Crystal, Symmetry, Case, Functional, Result
TiCuAl, P-6m2, "(11-20) surface, 10.5 Å film", HSEsol, work function 4.49 eV
LuBiO4, C2/c, -, HSE06, calculated smallest direct gap 2.344 eV